Formula & System & Method & Remark & Ir 4f7/2 core-electron binding energy (CEBE) from E$_{F}$ on a scale anchored to one measured line [eV] & Ir 4f7/2 binding energy shift relative to the substrate peak [eV] \\
\hline
adsorbate-free Ir (111) facet & surface Ir atom (bonded to H and 9 Ir; level with the adsorbate-free surface's top heavy atom; one of 3 alike) beside the adsorbed product of the step SiHMe3 → SiMe3* + H*, adsorbate coverage of 0.98 per nm² & RPBE ΔSCF on r²SCAN+rVV10 geometries & its lab check passed, but had no case like this; the product may have lower forms & 60.33 & -0.48 \\